Computed values

r2SCAN predicts that an O atom (bonded to 3 In and 1 Zn; 3.41 Å from the defect) at an O vacancy holding one H (charge +1; as H on metal; the missing O was bonded to 4 Zn; nearest metals Zn at 1.9 Å, Zn at 1.9 Å, Zn at 2.0 Å, Zn at 2.5 Å and Zn at 3.5 Å) in amorphous In-Zn oxide (In:Zn = 1:2) (remark: such values missed their lab check; a learned potential made the glass; the sign means little, as η is near 1) has a quadrupole coupling C_Q of ¹⁷O of -1.74 MHz and a field-gradient asymmetry η of 0.91.
optB88-vdW on rev-vdW-DF2 geometries gives an ordered monolayer of the phosphonic acid C18H39O3P (R-PO(OH)2 → RPO3* + H2, R = octadecyl) on clean Al(111) (4.84 molecules per nm², 1 per cell) (remark: this kind of calculation missed its lab check; such changes were mostly too negative; noisy by about 0.05 eV; a thicker slab binds a little more weakly; the molecules pull a cation off the surface, and may etch it) a change in work function on coating of -1.75 eV.
r2SCAN on HSE06 geometries gives Cr at the In position in cubic In₂O₃ (charge +2, spin 1/2, on the In site with 6 O at a mean 2.19 Å, about C2 symmetry, nucleus: In with 6 O at 2.09 to 2.37 Å, 3.86 Å from the atom with the most spin, mean of 2 alike) a quadrupole coupling eQVzz/h of ¹¹⁵In of -182 MHz and a net spin on the atom (in its Voronoi cell) of 0.001 electrons.
r2SCAN with semicore states gives an O atom (bonded to 2 In and 2 Zn at 1.98 to 2.21 Å) in amorphous In-Zn mixed oxide with a molar In-to-Zn ratio of 1:5 (defect-free, quenched sample 5) (remark: such values missed their lab check; a learned potential made the glass) a quadrupole coupling C_Q of ¹⁷O of 1.82 MHz.
r2SCAN predicts that an O atom (bonded to 2 In and 1 Ga; 3.67 Å from the defect) at an O vacancy (charge +2; the missing O was bonded to 1 In and 2 Ga; nearest metals In at 2.3 Å, Ga at 2.3 Å, Ga at 2.4 Å, In at 2.9 Å and In at 3.4 Å) in In-Ga-Zn oxide (amorphous, 3:2:1 metal atomic ratio) (remark: such values missed their lab check; a learned potential made the glass; includes a lasting rearrangement of the glass; the sign means little, as η is near 1) has a quadrupole coupling C_Q of ¹⁷O of 2.90 MHz and a field-gradient asymmetry η of 0.91.
r2SCAN+rVV10 gives the reaction Mg-O + H2 → Mg-H + H-O of one molecule with one Mg-O bond in glassy MgSiO₃ (mean over 3 typical bonds) (remark: barely checked against measurements; a learned potential made the glass; probably about 0.2 eV too low, to judge by coupled cluster on molecules; the search is unsure in glasses with a metal; many such bonds gave no path; at some sites the attacked bond doesn't fully break; at some sites a higher saddle may lie on the way) a transition-state energy (relative to the free gas and the empty glass) of 2.26 eV.
HSE06-D3(BJ)//r2SCAN+rVV10 with a CCSD(T) cluster correction gives the etch step (*O)3Si(OCH3) + HF(g) → (*O)3SiF + CH3OH(g) (HF replacing OCH3) on α-cristobalite SiO2(101) with 4.9 OCH3 per nm² (1.63 nm² cell) (remark: not checked against measurements) an adsorption energy before reaction (negative if bound) of -0.43 eV, a reaction energy (from the separated reactants to the separated products) of -0.25 eV, a reaction energy (from the separated reactants to the adsorbed products, before desorption) of -0.61 eV and a desorption energy of the gaseous product of 0.36 eV.
HSE06 gives an As vacancy with 2 added F near the interface of Al₂O₃ on Ga-terminated GaAs(001) (1.7 Å into the GaAs from interface 1, the upper cation-terminated (001) face of GaAs against Al2O3) (remark: one site in one model; the defect moves or rebonds away from this site; not checked against measurements) a binding energy (positive if bound) relative to 2 free F atoms (Fermi level at the CBM of GaAs) of 9.40 eV.
ωB97X-D3(BJ) gives the product complex of the gas-phase oxygen transfer Rh(EtCp) + N2O → RhO(EtCp) + N2 (triplet) a N-O distance (bond that the reaction breaks) of 3.64 Å, a N-O Mayer bond order (bond that the reaction breaks) of 0.00, a Rh-O distance (bond that the reaction forms) of 1.80 Å and a Rh-O Mayer bond order (bond that the reaction forms) of 1.29.
HISS predicts that a vacant Al site next to a vacant N site in wurtzite AlN (net spin 0 μB at charge 0 and 1 μB at charge -1) (remark: a lower electronic state was found; such barriers missed their lab check, and real ones can be far lower) has a classical capture barrier from the configuration-coordinate curves (electron capture at charge 0) of 1.32 eV and a Marcus capture barrier (electron capture at charge 0) of 0.87 eV.
ωB97M-V//r2SCAN+rVV10 gives the reaction H2(g) + C2H5* → H* + C2H6(g) (exchange with a surface group; the molecule's H atom bonds to the surface group's C atom, and the rest of the molecule stays on the surface) at a surface In atom on H-precovered InN(0001), reaction site excepted (H on three top atoms in four, a neighbouring In bears H, 1.30 nm² cell) (remark: not checked against measurements) an activation barrier (from the adsorbed state) of 1.25 eV, a transition-state energy (relative to the separated reactants) of 1.03 eV and a reverse barrier (from the adsorbed products) of 1.68 eV.
ωB97X-D3(BJ) gives the transition state of the gas-phase reaction MoH2Cp2 + SiCl(OSiH3)3 → MoHCp2Cl + SiH(OSiH3)3 (singlet path; second reactant: a molecular model of a chloride; surface modeled: silica) a Si-H distance (forming bond) of 1.48 Å and a Si-H Mayer bond order (forming bond) of 0.75.
transition-state theory on PBEsol with r2SCAN+rVV10's prefactor predicts that a Pd monomer on Cu(100) (remark: the same calculation in r2SCAN+rVV10 missed its lab check on barriers) has a rate per path of hopping in the easiest direction (25 °C) of 0.41 s⁻¹, a rate per path of hopping in the easiest direction (100 °C) of 160 s⁻¹, a rate per path of hopping in the easiest direction (250 °C) of 140000 s⁻¹ and a rate per path of hopping in the easiest direction (400 °C) of 6.1e+06 s⁻¹.
optB88-vdW//rev-vdW-DF2 predicts that dissociation of adsorbed RuCl₄ into RuCl₃* and Cl* on the Ru/Si-terminated (110) surface of CsCl-type RuSi at a H precoverage of 12.3 nm⁻² (0.97 nm² cell) (remark: the same calculation in rev-vdW-DF2 missed its lab check on clean surfaces' barriers; the surface itself rearranges; the layer rearranges into a higher form than its reference, and a lower one may exist; the saddle has no imaginary mode on a rigid slab) has an activation barrier from the adsorbed reactant of 0.51 eV.
r2SCAN+rVV10 predicts that substoichiometric antipolar Pbca Hf₀.₅Zr₀.₅O₂ missing 1.56% of its oxygen atoms, with the vacancies uncompensated (clamped to the polar phase's (111) plane at -2% biaxial strain, in its own lowest orientation, one quasi-random Hf16Zr16O63 cell) has a volume per cation site of 32.50 Å³ and a mean in-plane stress (positive if tensile) of -8.0 GPa.
harmonic transition-state theory on r2SCAN+rVV10//rev-vdW-DF2 predicts that the elementary step *Al(CH₃)₂ + *PtF₆ → *Al(CH₃)₂F + *PtF₅ on the Pt(111) surface (remark: the same calculation in rev-vdW-DF2 missed its lab check on barriers; a bond is so stretched that an adsorbate may be little more than its pieces; only an estimate, as no saddle converged; a reactant or product has no intact minimum) has a log10 of the backward rate constant in s⁻¹ (300 °C, per site at unit coverages) of -3.3.
PBEsol on HSE06 geometries gives C at the B position next to a N antisite on the B site in h-BN (at the measured lattice, charge 0, spin 1/2, about C1 symmetry, nucleus: N with 1 N at 1.40 Å and 2 B at 1.43 to 1.47 Å, 1.4 Å from the atom with the most spin) an isotropic ¹⁴N hyperfine coupling a of -3.60 MHz, an axial ¹⁴N hyperfine coupling b (A∥ = a + 2b) of 2.63 MHz, a quadrupole coupling eQVzz/h of ¹⁴N of 3.50 MHz and a net spin on the atom (in its Voronoi cell) of 0.050 electrons.
r2SCAN on HSE06 geometries gives As at the N position next to Be at the Ga position in wurtzite GaN (space group P6₃mc, #186) (charge 0, spin 1/2, about Cs symmetry, nucleus: As with 1 Be at 2.28 Å and 3 Ga at 2.29 to 2.30 Å, part of the defect and with the most spin) (remark: the isotropic part lacks core polarization; in a test radical the isotropic part was over 25% off the all-electron value) an isotropic ⁷⁵As hyperfine coupling a of 179 MHz and an axial ⁷⁵As hyperfine coupling b (A∥ = a + 2b) of 183 MHz.
LAK on r2SCAN geometries gives a Zn atom (bonded to 4 O at 1.94 to 2.03 Å) in In-Ga-Zn oxide (amorphous, 10:1:1 metal atomic ratio) (defect-free, quenched sample 5) (remark: such values missed their lab check; a learned potential made the glass) a quadrupole coupling C_Q of ⁶⁷Zn of 19.6 MHz.
LAK on r2SCAN geometries gives a Ga atom (bonded to 4 O; 3.73 Å from the defect) at interstitial H (charge +1; as a hydroxyl; nearest metals Zn at 2.4 Å, Zn at 2.5 Å, Zn at 2.5 Å, Zn at 2.6 Å and Zn at 2.8 Å) in amorphous Ga-Zn mixed oxide with a molar Ga-to-Zn ratio of 1:5 (remark: such values missed their lab check; a learned potential made the glass; includes a lasting rearrangement of the glass) a quadrupole coupling C_Q of ⁷¹Ga of -14.0 MHz.
r2SCAN+rVV10//rev-vdW-DF2 gives the reaction PF2* → PF* + F* on Al/Ru-terminated RuAl(110) (remark: the same calculation in rev-vdW-DF2 missed its lab check; the slab's lower magnetic state isn't used) an activation barrier from the adsorbed reactant of 0.30 eV.
harmonic transition-state theory on optB88-vdW//rev-vdW-DF2 predicts that the reaction SiH3Cl* → SiH3* + Cl* on Si-terminated PtSi(011) (axes b < a < c) precovered with 3.8 CH3 per nm² (1.58 nm² cell) (remark: the same calculation in rev-vdW-DF2 missed its lab check on clean surfaces' barriers) has a log10 of the forward rate constant in s⁻¹ (200 °C) of 5.7, a log10 of the forward rate constant in s⁻¹ (300 °C) of 6.7, a log10 of the forward rate constant in s⁻¹ (400 °C) of 7.5, a log10 of the backward rate constant in s⁻¹ (300 °C, per site at unit coverages) of -4.3 and a log10 of the reaction probability per collision from the gas (300 °C, if the layer doesn't block it) of -4.5.
LAK on r2SCAN geometries gives a Ga atom (bonded to 6 O; 3.50 Å from the defect) at an O vacancy holding one H (charge +1; as H on metal; the missing O was bonded to 2 In and 2 Ga; nearest metals Ga at 1.8 Å, Ga at 2.6 Å, In at 2.7 Å, Ga at 3.5 Å and Ga at 3.5 Å) in amorphous In-Ga mixed oxide with a molar In-to-Ga ratio of 2:1 (remark: such values missed their lab check; a learned potential made the glass; includes a lasting rearrangement of the glass) a quadrupole coupling C_Q of ⁷¹Ga of -8.8 MHz.
rev-vdW-DF2 with HSE06 band edges predicts that the Mn interstitial in rutile GeO₂ (with the pure elements as reservoirs) (remark: a lower state may be missing; an unsure finite-size correction; not checked against measurements) has a formation energy with Fermi level in mid gap of 1.41 eV and a most stable charge with Fermi level in mid gap of 3 e.
PBEsol at r2SCAN's lattice predicts that O on F's site next to Y on Ca's site in CaF2 (space group Fm-3m) (charge +1, Cs symmetry) has a bond length O-Y (at the defect) of 2.277 Å.
HSE06 predicts that Mg at the Al position next to Zn at the Al position in corundum (Al₂O₃) (charge 0, spin 1, about C1 symmetry, nucleus: O with 3 Al at 1.86 to 1.95 Å and 1 Zn at 2.07 Å, 2.55 Å from the atom with the most spin) has an isotropic ¹⁷O hyperfine coupling a of -13.2 MHz, an axial ¹⁷O hyperfine coupling b (A∥ = a + 2b) of -11.5 MHz, a net spin on the atom (in its Voronoi cell) of 0.166 electrons, a net s spin on the atom (in its PAW sphere) of 0.005 electrons and a net p spin on the atom (in its PAW sphere) of 0.147 electrons.
rev-vdW-DF2 predicts that the reaction Co(acac)3* → Co(CH3C(O)CHC(CH2)O)(acac)2* + H* on Si-terminated CoSi2(111) precovered with 6.1 H per nm² (1.49 nm² cell, acac: acetylacetonate) (remark: this method missed its lab check on clean surfaces' barriers; it binds differently on the clean surface) has an energy of the transition state less that on the clean surface, both relative to the gas of 0.27 eV.
LC-ωPBE-D3(BJ)/SMD//B3LYP-D4 with no outer waters gives the aqueous conversion of [Pb(H2PO4)2(H2O)3] (roughly square pyramidal, singlet, ligand bound by 2 phosphoryl O, protonated at phosphoryl O ×4) to [Pb(H2PO4)2(H2O)] (trigonal pyramidal, singlet, ligand bound by 2 phosphoryl O, protonated at phosphoryl O ×4) (balanced by liquid water; ligand, in any protonation state: phosphate) (remark: not checked against measurements) a standard Gibbs energy change at 25 °C of -13.1 kJ/mol.
r2SCAN gives Fe interstitial in a-Al₂O₃ (mean over cells' lowest sites) (remark: not checked against measurements; a learned potential made the glass) a transition level above valence band (+3/+2) of 0.72 eV, a transition level above valence band (+2/+1) of 3.02 eV, a transition level above valence band (+1/0) of 3.68 eV and a transition level above valence band (0/-1) of 3.74 eV.
RPBE//rev-vdW-DF2 gives Rh(acac)(cod) adsorbed on Rh(211) precovered with 11.2 B per nm² (1.78 nm² cell, acac: acetylacetonate, cod: 1,5-cyclooctadiene) (remark: the same calculation in rev-vdW-DF2 missed its lab check on clean surfaces; the surface itself rearranges; the clean surface was searched harder than the layer; it binds differently on the clean surface) a change in adsorption energy from the clean surface (positive if weaker) of 0.28 eV.
r2SCAN on HSE06 geometries predicts that W at the In position next to the F interstitial in monoclinic InGaZnO₄ (space group P2/m, #10) (Ga and Zn ordered in rows, charge +1, spin 1/2, on the In site with 6 O at a mean 2.19 Å, about Cs symmetry, nucleus: Ga with 5 O at 1.86 to 2.09 Å, 3.64 Å from the atom with the most spin) (remark: sensitive to the k-mesh; the isotropic part lacks core polarization; in a test radical the isotropic part was over 25% off the all-electron value) has an isotropic ⁶⁹Ga hyperfine coupling a of 17.9 MHz and an axial ⁶⁹Ga hyperfine coupling b (A∥ = a + 2b) of 0.57 MHz.
r2SCAN+rVV10 predicts that a SnSSe monolayer (S-Sn-Se from the bottom) on ZrSe₂, the upper layer displaced by 1/6 of the long diagonal of the cell relative to AbC CbA stacking (sites lettered from the bottom, anions in capitals, strained to a common lattice, AbC AcB is at 1/3) (remark: not checked against measurements) has an energy relative to AbC AcB stacking of 51.81 meV per unit cell, an interlayer spacing between the facing atomic planes of 3.439 Å and an electrostatic potential step (vacuum above minus below) of 359.3 mV.